Simulation summary

Within r2SCAN, a Si vacancy near the interface of coherently strained Ge on Si(001) (4.8 Å into the Si from interface 1, at a site bonded to 4 Si) (remark: one site in one model; shallow levels aren't counted) is found to have a q for all E_F within the Ge band gap of -2 e. A Zn atom (bonded to 5 O at 2.00 to 2.17 Å) in amorphous ternary oxide containing indium and zinc in a mole ratio of 1 to 5 (defect-free, quenched sample 3) was studied in HSE06 on r2SCAN geometries (remark: such values missed their lab check; a learned potential made the glass), where its C_Q (e²qQ/h) of ⁶⁷Zn equals 18.7 MHz. C2H2 adsorbed on Al-terminated D023-ZrAl3(110) was studied in optB88-vdW//rev-vdW-DF2 (remark: the same calculation in rev-vdW-DF2 missed its lab check), where its adsorbate binding energy (negative = attractive) equals -2.47 eV and its formation energy (reference species: CH4(g), H2(g)) equals 1.96 eV. PF3-precovered (1.9 nm⁻²), Al-terminated RuAl(100) with adsorbed CH3 (1.07 nm² cell) was studied in optB88-vdW//rev-vdW-DF2 (remark: the same calculation in rev-vdW-DF2 missed its lab check on clean surfaces), where its adsorbate binding energy (negative = attractive) equals -2.23 eV and its weakening of adsorption relative to the clean surface (positive if weaker) equals 0.15 eV. Within TASK, V_O + H near the interface of a-HfO2 on a-InGaZnO4 (0.8 Å into the amorphous InGaZnO4 from interface 1) (remark: one site in one model; a metastable level in HSE06; the glass itself may hold the carrier; the passivant doesn't stay bonded at the defect; includes a wider rearrangement of the stack; the same calculation in HSE06 missed its lab check) is found to have an E(+2/+1) − E_V, with E_V of amorphous InGaZnO4 of 0.85 eV. Within LAK on r2SCAN geometries, an In atom (neighbours O at 2.09, 2.19, 2.21, 2.22 and 2.29 Å; H at 1.87 Å; nearest metal In at 3.02 Å; 1.87 Å from the defect) at an O vacancy with one H 2.6 Å away (charge -1; as H on metal; the missing O was bonded to 4 In; the metals nearest to the vacant site are In at 1.8 Å, In at 2.1 Å, In at 2.3 Å, In at 3.0 Å and In at 3.9 Å) in amorphous In2O3 (a-In2O3) (remark: such values missed their lab check, which had only other elements; a learned potential made the glass; it may ionize in a larger cell; metals trap two of the electrons, and in HSE06 such forms are almost never as stable as charge +1) is found to have a ¹¹⁵In quadrupolar coupling constant C_Q of 231 MHz and an electric-field-gradient (EFG) asymmetry η of 0.14. one O2 molecule on free-standing 1L h-BN with a double-ring V10 pore, its 8 pore-edge atoms each carrying one H (the relaxed defect's two sides differ, and one is called the upper) was studied in RPBE-D3(0) on r2SCAN+rVV10 geometries (remark: r2SCAN+rVV10 missed its lab check on the few such cases measured; the molecule can also react with the sheet; partly strain, at r2SCAN+rVV10's lattice constant), where its activation energy E_a for passing through the sheet, starting from the upper-side physisorption well equals 0.050 eV. Within RPBE, Ni substituting for Si at the coincidence interface of Si-terminated CoSi2(111) with β-Si3N4(0001) (one solute atom per 0.49 nm², matched at 4:1 surface cells, rotated by 0°, Si3N4 strained by -1.2% and -1.2%) (remark: the same calculation in r2SCAN missed its lab check; an idealized interface, with no sites tried inside the Si3N4; depends on the coverage, as the cell is narrow; the fracture surfaces are metastable) is found to have a Rice-Wang change in work of separation per solute atom, solute on the CoSi2 fracture surface (negative if embrittling) of -0.44 eV. Within r2SCAN, an O atom (bonded to 2 In and 1 Ga; 3.92 Å from the defect) at an O vacancy (charge +2; the missing O was bonded to 3 In and 1 Ga; nearest metals In at 2.0 Å, In at 2.2 Å, Ga at 2.4 Å, In at 2.8 Å and Zn at 3.6 Å) in amorphous InGaZnO4 of low density (4.75 g/cm³) (remark: not checked against measurements; a learned potential made the glass; includes a lasting rearrangement of the glass; without the cell's charged background, about 0.2 eV higher per unit of positive charge; with the core hole its sign may differ) is found to have an O 1s binding energy shift without final-state effects, relative to the O average in the defect-free film of -0.17 eV and an O 1s BE shift (initial state only, same atom, defective minus pristine) of 0.21 eV. Within HSE06 on r2SCAN geometries, an O atom (bonded to 2 Ga and 1 Zn; 3.16 Å from the defect) at an O vacancy (charge 0; the missing O was bonded to 2 Ga and 1 Zn; nearest metals Ga at 1.0 Å, Ga at 2.0 Å, Zn at 2.4 Å, Zn at 3.1 Å and Zn at 3.6 Å) in amorphous 1:3:6 indium-gallium-zinc oxide (remark: such values missed their lab check; a learned potential made the glass) is found to have a ¹⁷O NMR quadrupolar coupling parameter C_Q of 5.33 MHz. a tetragonal PbTiO3(001) film (space group P4mm) between two short-circuited RuO2-terminated SrRuO3(001) electrodes (17 cation planes thick, ending in PbO, cubic perovskite SrRuO3 strained to fit the film, abrupt single-domain model, with Ca in place of all the outermost cations at its top interface, polarized away from the top interface) was studied in r2SCAN+rVV10 (remark: not checked against measurements; a band edge is near the Fermi level in r2SCAN+rVV10, so carriers may spill into the film), where its polarization perpendicular to the film for the geometry of its central layers, taken at zero electric field equals 62.4 μC cm⁻². Within rev-vdW-DF2 + harmonic transition-state theory, O in-diffusion at Si/Ti-terminated TiSi(210) (axes b < c < a, the most weakly bound atom of an adsorbed layer of 10.3 O atoms/nm² (10 per cell), with the others left on the surface, from its most stable site on the surface to that up to 2.15 Å deep) (remark: not checked against measurements) is found to have a log10 of the rate coefficient in 1/s at 200 °C of 6.0, a log10 of the rate coefficient in 1/s at 300 °C of 7.3 and a log10 of the rate coefficient in 1/s at 400 °C of 8.1. Within ωB97M-V/SMD//B3LYP-D4, the first transition state in the aqueous cleavage of the Si-F bond of Si(OH)3-F by water (4 further explicit waters, in pure water, associative path; at this point: Si-O forms) is found to have a Wiberg bond order (WBO) of the silicon–fluorine bond to the leaving group of 0.56, an intrinsic atomic orbital partial charge on the central silicon atom of 1.95 e, a net atomic charge of the leaving F from IAO population analysis of -0.62 e and a forming-bond Si–O Wiberg index of 0.21. the product complex of the gas-phase abstraction B(CH3)3 + NH2 → B(CH2)(CH3)2 + NH3 (doublet) was studied in PBE0-D3(BJ)//ωB97X-D3(BJ) (remark: not checked against measurements), where its enthalpy change from the free reactants at 298 K equals -92.0 kJ mol⁻¹. Within HSE06 (partly with r2SCAN force constants) + T-matrix and Boltzmann transport, the Mn_Si defect in 4H-carborundum in P63mc, no. 186 (4H polytype, quasi-cubic (k) Si site, charge -1, 4 unpaired electrons, no free-carrier scattering, 1e20 defects/cm³, averaged over directions) (remark: the same calculation in r2SCAN missed its lab check on dopants that give free carriers; leaves out scattering by the defect's spin or reorientation; rough, as its electronic state depends on the k-points) is found to have a lattice thermal conductivity κ_L at 300 K in the mass-only approximation for defect scattering of 311 W/mK. Within LC-ωPBE-D3(BJ)/SMD//B3LYP-D4, the aqueous cleavage of the Si-P bond of Si(OH)3-PH2 (a cluster model of phosphorus-doped silicon) by F⁻ (3 further explicit waters, etchant at 1 mol/L, associative path) (remark: this method missed its lab check) is found to have a G_rel of the reactant complex (RC) at 25 °C, with the infinitely separated reactants set to zero of 15.1 kJ mol⁻¹, a first transition-state free energy referenced to the reactants at infinite separation (silicon–fluorine bond formation, 25 °C) of 42.1 kJ mol⁻¹, a G(first intermediate, adduct) − G(separated reactants) at 25 °C of 33.1 kJ mol⁻¹, a free energy of the second transition state (Si–P bond breaking) relative to the isolated reactants at 25 °C of 48.2 kJ mol⁻¹, a ΔG of the second intermediate vs. separated reactants (bond broken, new group bound to the center, 25 °C) of 23.1 kJ mol⁻¹ and a ΔG‡ for H transfer via TS3 measured from the separated reactants at 25 °C of 27.0 kJ mol⁻¹. MeOH adsorbed on bare monoclinic ZrO2(001) (coverage 0.93 per nm², intact) was studied in r2SCAN+rVV10 (remark: the surface is metastable, as it has a lower form; at best metastable, as a reacted form is lower in r2SCAN+rVV10), where its electronic adsorption energy ΔE_ads, exothermic negative equals -1.70 eV. Si_Al–Ca_La in rhombohedral perovskite lanthanum aluminium oxide (charge 0, atom: Si with 6 O at 1.79 to 1.83 Å, part of the defect) was studied in r2SCAN ΔSCF (remark: such values missed their lab check; the frozen core may make Si's shifts 10 to 20% too large), where its Si 2p BE shift referenced to the silicon-on-aluminum defect with charge +1 equals -0.12 eV, its initial-state contribution to the Si 2p core-level shift relative to substitutional Si on the Al site in charge state +1 equals -0.13 eV and its final-state component of the Si 2p CLS (vs. Si_Al with q = +1) equals 0.01 eV. Within optB88-vdW//rev-vdW-DF2, CoH(PF3)4(g) + 4/3 O3(g) -> Co(s) + 4 POF3(g) + 1/2 H2(g) (remark: this method missed its lab check, putting depositions too far uphill) is found to have a reaction energy without zero-point or thermal corrections of -10.83 eV, a Gibbs free energy of reaction at 200 °C and 1 bar partial pressure of each gas of -12.17 eV, a Gibbs free energy of reaction at 300 °C and 1 bar partial pressure of each gas of -12.44 eV and a Gibbs free energy of reaction at 400 °C and 1 bar partial pressure of each gas of -12.70 eV. An F atom (bonded to B) of intact adsorbed BF3 on amorphous HfO2 with 6.7 F per nm² (coverage 0.84 per nm²) was studied in r2SCAN+rVV10 (remark: one small patch, and a learned potential made the glass; the surface is metastable, as it has a lower form), where its F-B bond distance equals 1.33 angstrom and its perpendicular height above the outermost heavy atom of the adsorbate-free substrate equals -0.3 angstrom. Within HSE06 band edges on the r2SCAN+rVV10 line-up, an orthorhombic (Pca2_1) ZrO2(001) ferroelectric capacitor with Mo(110) electrodes at zero bias (8 cation planes thick, bcc Mo strained to fit the film, abrupt single-domain model, polarization counted from cubic fluorite, with 1/2 H added for each outermost cation at its top interface, polarized toward the top interface) (remark: this method missed its lab check) is found to have a φ_Bn at the interface where P points from the electrode into the film of 1.83 eV, an E_C − E_F at the interface that the polarisation points towards of 1.73 eV, a hole SBH at the interface on the tail side of the polarization vector of 3.73 eV and a p-type Schottky barrier with polarisation pointing towards the interface of 3.83 eV. Within HSE06, the Re_Al defect in alpha-aluminium trifluoride (remark: this charge state isn't settled) is found to have a nearest-neighbour Re–F distance, charge state 0 of 1.99 angstrom, a magnitude of the Re displacement from its lattice site for defect charge 0 of 0.00 angstrom, a nearest-neighbour Re–F distance, charge state -1 of 2.08 angstrom, a magnitude of the Re displacement from its lattice site for defect charge -1 of 0.00 angstrom, a nearest-neighbour Re–F distance, charge state -2 of 1.92 angstrom and a magnitude of the Re displacement from its lattice site for defect charge -2 of 1.05 angstrom. the gas-phase reaction (cod)Ir(acac) + SiHCl3 → (cod)Ir(SiCl3) + acacH (Hacac: acetylacetone (enol), acac: acetylacetonate, cod: 1,5-cyclooctadiene) was studied in ωB97X-D3(BJ), where its bond length r(Ir–O) (reactant 1, reacting bond) equals 2.06 angstrom, its Mayer bond order of the reacting Ir-O bond in the first reactant equals 0.87, its Hirshfeld atomic charge on iridium in reactant 1 equals 0.20 e, its length of the hydrogen–silicon bond that reacts in the second reactant equals 1.47 angstrom and its H–Si Mayer bond order in the second reactant (reacting bond) equals 0.94. Within PBEsol ΔSCF on r2SCAN+rVV10 geometries, a surface Si atom (bonded to 3 N, and to O of the adsorbate; 0.3 Å above the adsorbate-free surface's top heavy atom; one of 2 alike) beside reacted acetylacetone (enol) (split into C5H7O2 (on Si) and H (on N)) on bare β-Si3N4 (10-10) surface (coverage 0.76 per nm²) (remark: its lab check passed, but had no case like this; other products may be lower) is found to have an E_B(Si 2p3/2) (adsorbate-free surface E_vac = 0, calibrated to one experimental line) of 107.94 eV and a silicon 2p3/2 core-electron binding energy shift (ΔCEBE) from the same level in the substrate of 0.67 eV.